| crystal | space group | system | method | closest silicon–fluorine distance, charge state +3 [Å] | displacement of Si from the lattice site in charge state +3 [Å] | closest silicon–fluorine distance, charge state +2 [Å] | displacement of Si from the lattice site in charge state +2 [Å] | closest silicon–fluorine distance, charge state +1 [Å] | displacement of Si from the lattice site in charge state +1 [Å] |
|---|---|---|---|---|---|---|---|---|---|
| rutile magnesium difluoride | P4₂/mnm | Si-for-F substitution | HSE | 1.68 | 1.40 | 1.74 | 1.14 | 1.83 | 1.06 |
| α-aluminum trifluoride | - | Si-for-F substitution | HSE | 1.64 | 1.03 | 1.68 | 1.05 | 1.74 | 0.95 |